DFT results

1. MnFe3Au2C2 (Pm): PBEsol energy relative to the composition-weighted average of Mn$_2$AuC and Fe$_2$AuC in their R-3m forms -4.112 meV/atom, Hill-averaged Poisson ratio 0.322, speed of sound (longitudinal, polycrystalline) 5.221 km/s, S-wave velocity of the polycrystalline material 2.675 km/s, Debye temperature from elastic constants 397.8 K